Calculated properties

Formula & Space group & System & Method & Remark & Maximum zone-center phonon frequency (no LO-TO splitting) [1/cm] \\
\hline
tetragonal GaCu$_{8}$ & I4/mmm, tetragonal & - & PET-OMat-S (machine-learned potential) & without LO-TO splitting & 212 \\
CsAg2Br3 & Immm & on the lattice of CsAg2Cl3 & DFT (r2SCAN) & without LO-TO splitting & 189 \\
trigonal GaIn$_{2}$Te$_{3}$ & P$\bar{3}$m1, trigonal & - & DFT (PBEsol) & without LO-TO splitting & 123 \\
triclinic In$_{3}$ZnAsTe$_{4}$ & P1, triclinic & keeping the ZnIn$_{3}$AsSe$_{4}$ lattice & DFT (r2SCAN) & without LO-TO splitting & 264 \\
trigonal Sn$_{2}$AuNi$_{2}$ & P3m1, trigonal & under 9 GPa & DFT (r2SCAN) & without LO-TO splitting & 266 \\
rhombohedral ZnCd$_{3}$S$_{2}$Te$_{2}$ & R3m, rhombohedral & - & DFT (r2SCAN) & without LO-TO splitting & 307 \\
orthorhombic AuPd & Pmma, orthorhombic & - & DFT (PBEsol) & without LO-TO splitting & 193 \\
cubic Ge$_{2}$SiN$_{4}$ & Fd$\bar{3}$m, cubic & - & DFT (PBEsol) & without LO-TO splitting & 856 \\
F & R-3m & - & HSE06+D3 & without LO-TO splitting & 1101 \\
tetragonal AgRb$_{5}$O$_{2}$Te & P4/mmm, tetragonal & - & DFT (r2SCAN) & without LO-TO splitting & 522 \\
trigonal In$_{4}$SrBaO$_{8}$ & P$\bar{3}$1m, trigonal & - & DFT (PBEsol) & without LO-TO splitting & 773 \\
MoNi2 & Cmcm & - & MACE-MPA-0 (machine-learned potential) & without LO-TO splitting & 237 \\